Calculated properties

Task: estimate the r2SCAN+U+rVV10 result for NiAg₂Cs₃Cl₉ (P3̄m1, No. 164).
Answer: Ag-4d N(E_F) per eV per Ag atom 0.65, Ni-3d N(E_F) per eV per Ni atom 0.10 and Cl-3p N(E_F) per eV per Cl atom 0.27

Task: estimate the r2SCAN+rVV10 result for CuNiCa₂ (R3m, No. 160).
Answer: Ca-3d N(E_F) per eV per Ca atom 0.43, Ni-3d N(E_F) per eV per Ni atom 0.65 and Cu-3d N(E_F) per eV per Cu atom 0.15